Computed values

Formula  Space group  Functional  Alloy formation enthalpy from the Pm parent compounds InGa$_{3}$As$_{2}$Sb$_{2}$ and InAl$_{3}$As$_{2}$Sb$_{2}$ [meV atom⁻¹]
monoclinic InAl$_{2}$GaAs$_{2}$Sb$_{2}$  Pm, monoclinic  GGA-PBEsol  3.592